With DFT-r2SCAN, we obtain for B on C's site next to B on C's site in 4H-SiC (P63mc) (in its lowest form at each charge) (remark: not checked against measurements) a relaxation volume (charge state +1, electron reservoir at the VBM) of 9.0 Å^3, a relaxation volume ΔV$_{rel}$ of the +1 charge state, Fermi energy at the conduction band edge of 9.3 Å^3, a change in formation energy per unit tensile biaxial strain in the (001) plane for charge state +1 with the Fermi level at the valence band maximum of -129 meV/%, a dE_f/dε for uniaxial stress ∥ [100] (ε > 0 in tension, q = +1, E$_{F}$ = E$_{VBM}$, min. over orientations) of -101 meV/% and a maximum strain derivative of the defect formation energy over orientations, uniaxial tension along [100], charge state +1, Fermi level at the VBM of 47 meV/%.